| Formula | Space group | System | Functional | Remark | Result |
|---|---|---|---|---|---|
| Ti2SiGe | C2/m | +2% biaxial strain in the (001) plane | PBEsol | - | density of states within about 0.2 eV of the Fermi level 0.614 states/eV per atom; energy relative to the unstrained cell 7.940 meV/atom; mean in-plane stress, positive in tension 4.655 GPa |
| cassiterite (stannic oxide) | - | -0.75% uniaxial deformation along [001] | revPBE | - | lowest optical phonon at the zone centre (negative if imaginary) 57.93 cm⁻¹ |
| In3P2Sb | C2221 | - | PBE | - | energy relative to the I-4m2 order -9.078 meV/atom |
| MoNi | P4/mmm, No. 123 | - | PBE | - | elastic constant C13 195.8 GPa; elastic constant C33 289.9 GPa; elastic constant C44 139.3 GPa; Poisson's ratio (Hill average) 0.335; longitudinal speed of sound in a polycrystal 6.014 km/s; transverse speed of sound in a polycrystal 2.997 km/s |
| PbCdTe$_2$ | P-6m2, No. 187 | - | rev-vdW-DF2 | - | density of states within about 0.2 eV of the Fermi level 0.377 states/eV per atom |
| ordered Sc$_{0.8}$Ga$_{0.2}$N | R-3m, No. 166 | fixed Sc$_4$InN$_5$ cell | PBE0 | - | calculated smallest direct gap 3.212 eV |
| ordered Sn$_{0.5}$Ge$_{0.5}$O | P4/nmm, No. 129 | - | LDA | doubtful: it includes the strain energy of another functional's geometry | energy of formation -1.44 eV/atom |
| YGa3Al4N8 | Pm | - | PET-MAD-S 1.6 (machine-learned potential) | - | energy of formation -1.20 eV/atom |
| Pt$_2$Cu$_3$ | R-3m, No. 166 | (11-20)-plane biaxial strain: -1% | PBEsol | - | density of states within about 0.2 eV of the Fermi level 0.479 states/eV per atom |
| In$_2$GaP$_3$ | P3m1, No. 156 | - | PET-OMat-S (machine-learned potential) | - | shear modulus (Hill average) 34.40 GPa; Young's modulus (Hill average) 87.16 GPa; elastic constant C11 111.5 GPa; elastic constant C12 39.28 GPa; elastic constant C13 32.63 GPa; elastic constant C33 129.0 GPa |
| InGa$_2$As$_3$ | Imm2, No. 44 | (010)-plane biaxial strain: +1% | PBEsol | - | energy relative to the unstrained cell 1.921 meV/atom; mean in-plane stress, positive in tension 1.228 GPa |
| ordered Sn$_{0.5}$Si$_{0.5}$O$_2$ | Pmma, No. 51 | - | rigid-ion Morse (force field) | - | bulk modulus 97 GPa |